| compound | space group | method | remark | result |
|---|---|---|---|---|
| tetragonal Al2MgSe4 | P-42m | rMGGAC | doubtful | hole conductivity effective mass (directional harmonic mean) 0.934 m0 |
| monoclinic GaTaSCl4 | C2 | optB88-vdW | - | hole conductivity effective mass (directional harmonic mean) 0.691 m0 |
| trigonal Ag2SrBaAs2 | P-3m1 | DFT (r2SCAN) | doubtful: the gap is so narrow that the bands may be inverted | hole conductivity effective mass (directional harmonic mean) 0.051 m0 |
| orthorhombic CuCdCsSe2 | Cmme | DFT (PBEsol) | - | hole conductivity effective mass (directional harmonic mean) 0.992 m0; Voigt–Reuss–Hill shear modulus 9.35 GPa; Young's modulus (Voigt–Reuss–Hill average) 24.35 GPa; Hill-averaged Poisson ratio 0.301; longitudinal sound velocity v_l (polycrystalline) 2.459 km s⁻¹ |
| monoclinic SbInS3 | P21/m | DFT (PBEsol) | - | hole conductivity effective mass (directional harmonic mean) 0.637 m0; Voigt–Reuss–Hill shear modulus 13.89 GPa; Young's modulus (Voigt–Reuss–Hill average) 35.26 GPa; highest zone-center phonon frequency of the computed cell 288.7 cm⁻¹; Hill-averaged Poisson ratio 0.269; longitudinal sound velocity v_l (polycrystalline) 3.101 km s⁻¹ |
| ZnCN2 | R-3m | MGGAC | doubtful | hole conductivity effective mass (directional harmonic mean) 0.886 m0 |
| RbInF2Cl2 | P4/mmm | DFT (r2SCAN) | - | hole conductivity effective mass (directional harmonic mean) 0.883 m0; median energy of optical excitations 11.03 eV |
| SrHfF6 | Fm-3m | DFT (LDA) | doubtful | hole conductivity effective mass (directional harmonic mean) 5.884 m0 |
| hexagonal palladium(IV) oxide (PdO2) | P63mc | r2SCAN+D3(BJ) | doubtful: two programs disagree under rev-vdW-DF2 | hole conductivity effective mass (directional harmonic mean) 4.042 m0 |
| triclinic Hf2Zn2SO5 | P1 | DFT (r2SCAN) | - | hole conductivity effective mass (directional harmonic mean) 1.403 m0; highest zone-center phonon frequency of the computed cell 723.6 cm⁻¹; excess enthalpy over a mechanical mixture of R3c ZnHfO3 and R3c ZnHfS3 39.58 meV/atom |
| CsZnP | P63/mmc | DFT (LDA) | doubtful: the gap is so narrow that the bands may be inverted | hole conductivity effective mass (directional harmonic mean) 0.180 m0 |
| cubic SnCa6S8 | Fm-3m | MS-B86bl | - | hole conductivity effective mass (directional harmonic mean) 0.641 m0 |
| monoclinic Sn2CdPbS4 | C2/m | DFT (r2SCAN) | - | hole conductivity effective mass (directional harmonic mean) 0.219 m0 |
| hexagonal lithium zinc arsenide (LiZnAs) | P63mc | MS-B86bl | - | hole conductivity effective mass (directional harmonic mean) 0.147 m0 |
| HgZn3S2Se2 | Cmm2 | DFT (LDA) | - | hole conductivity effective mass (directional harmonic mean) 0.213 m0 |
| LiRbKSb | F-43m | DFT (r2SCAN) | doubtful | hole conductivity effective mass (directional harmonic mean) 1.764 m0 |